Formula & Symmetry & Case & Theory & Remark & Surface energy [J/m²] & measured \\
\hline
AgAu & P4/mmm & (101) surface, 11.7 Å film & DFT (r2SCAN) & doubtful: it includes the strain energy of another functional's geometry & 0.91 & - \\
Ga$_{2}$NP (11$\bar{2}$0) surface & R3m, no. 160 & t$_{film}$ = 3.5 Å & DFT (r2SCAN) & - & 0.47 & - \\
YScInN$_{3}$ (010) surface & Imm2, no. 44 & t$_{film}$ = 9.5 Å & PET-OMat-S (machine-learned potential) & - & 0.84 & - \\
FePtGeSi (100) surface & P2$_{1}$, no. 4 & t$_{film}$ = 4.7 Å & DFT-PBE & doubtful & 0.94 & - \\
D022 NbPd3 & I4/mmm & (100) surface, 5.8 Å film & PET-MAD-S 1.6 (machine-learned potential) & - & 2.22 & - \\
zincblende aluminum monophosphide (110) surface & F$\bar{4}$3m, no. 216 & t$_{film}$ = 9.7 Å & DFT (LDA) & doubtful: it includes the strain energy of another functional's geometry & 1.12 & - \\
orthorhombic platinum monosilicide (100) surface & Pnma, no. 62 & t$_{film}$ = 5.6 Å & optB88-vdW & doubtful: it includes the strain energy of another functional's geometry & 1.64 & - \\
ilmenite-type calcium metastannate (0001) surface & - & t$_{film}$ = 15.2 Å & DFT-PBEsol & - & 0.85 & - \\
lithium nickel dioxide (100) surface & C2/m, no. 12 & t$_{film}$ = 7.2 Å & DFT-PBE & - & 0.95 & - \\
RbLaCl$_{4}$ (11$\bar{2}$0) surface & R$\bar{3}$m, no. 166 & t$_{film}$ = 10.2 Å & PBE+D3(BJ) & - & 0.30 & - \\
monoclinic zirconium(IV) oxide (001) surface & - & t$_{film}$ = 5.3 Å & rSCAN & doubtful: it includes the strain energy of another functional's geometry & 1.37 & ZrO2 (monoclinic, P21/c): mean surface energy = 3.4 J/m² (surface enthalpy, anhydrous surface, averaged over facets, calorimetry on nanoparticles) \\
ordered In$_{0.5}$Ga$_{0.5}$As$_{0.5}$Sb$_{0.5}$ (11$\bar{2}$0) surface & R3m, no. 160 & t$_{film}$ = 4.4 Å & PW91 & doubtful: it includes the strain energy of another functional's geometry & 0.36 & - \\
TaW2 & Fmmm & (001) surface, 20.3 Å film & DFT-PBE & doubtful: it includes the strain energy of another functional's geometry & 3.14 & - \\
CuInSeS (010) surface & Cc, no. 9 & t$_{film}$ = 8.0 Å & DFT-PBEsol & - & 0.44 & - \\
RhIrO$_{4}$ (100) surface & Cmmm, no. 65 & t$_{film}$ = 9.6 Å & MACE-MPA-0 (machine-learned potential) & - & 1.28 & - \\
SrNi$_{2}$Ge$_{2}$ (100) surface & I4/mmm, no. 139 & t$_{film}$ = 8.3 Å & SevenNet-l3i5 (machine-learned potential) & - & 0.69 & - \\
TiIrO$_{4}$ (010) surface & Cmmm, no. 65 & t$_{film}$ = 6.5 Å & SevenNet-l3i5 (machine-learned potential) & - & 0.64 & - \\
AuAlTe$_{2}$ (11$\bar{2}$0) surface & R3m, no. 160 & t$_{film}$ = 8.9 Å & revPBE+D3(BJ) & doubtful: it includes the strain energy of another functional's geometry & 0.25 & - \\
awaruite (Ni$_{3}$Fe) & - & (111) slab, t$_{film}$ = 6.1 Å & DFT (LDA) & doubtful: it includes the strain energy of another functional's geometry & 2.58 & - \\
rutile WO2 & P42/mnm & (100) surface, 10.0 Å film & WC & doubtful: it includes the strain energy of another functional's geometry & 1.69 & - \\
In$_{3}$PAsSb (11$\bar{2}$0) surface & P3m1, no. 156 & t$_{film}$ = 4.4 Å & SevenNet-0 (machine-learned potential) & - & 0.32 & - \\
alpha-arsenic (11$\bar{2}$0) surface & - & t$_{film}$ = 5.7 Å & DFT-PBEsol & doubtful: it includes the strain energy of another functional's geometry & 0.66 & - \\
LiCuH$_{2}$ (110) surface & I$\bar{4}$2d, no. 122 & t$_{film}$ = 9.0 Å & PET-OMat-S (machine-learned potential) & - & 0.59 & - \\
monoclinic KO$_{3}$Cl (010) surface & - & t$_{film}$ = 11.2 Å & DFT (r2SCAN) & - & 0.24 & - \\
aluminium nitride (110) surface & F$\bar{4}$3m, no. 216 & t$_{film}$ = 4.7 Å & LAK & doubtful: it includes the strain energy of another functional's geometry & 2.57 & - \\
YAlGe (100) surface & Cmcm, no. 63 & t$_{film}$ = 8.1 Å & PET-OMAD-S (machine-learned potential) & - & 1.27 & - \\
ordered Ta$_{0.5}$Nb$_{0.5}$C (11$\bar{2}$0) surface & P$\bar{6}$m2, no. 187 & t$_{film}$ = 7.4 Å & PET-OMAD-S (machine-learned potential) & - & 2.30 & - \\
Na$_{3}$Ag$_{2}$Cl$_{5}$ (11$\bar{2}$0) surface & R$\bar{3}$m, no. 166 & t$_{film}$ = 6.1 Å & DFT-PBE & - & 0.27 & - \\
RhCo (10$\bar{1}$0) surface & P6$_{3}$/mmc, no. 194 & t$_{film}$ = 6.8 Å & vdW-DF2 & doubtful: it includes the strain energy of another functional's geometry & 1.61 & - \\
fcc elemental rhodium (111) surface & - & t$_{film}$ = 19.7 Å & DFT-PBEsol & - & 2.44 & - \\
Pb$_{4}$SnS$_{2}$Te$_{3}$ (11$\bar{2}$0) surface & R$\bar{3}$m, no. 166 & t$_{film}$ = 6.6 Å & DFT-PBEsol & - & 0.49 & - \\
zinc-blende MgSe & F-43m & (110) surface, 16.8 Å film & DFT (r2SCAN) & - & 0.54 & - \\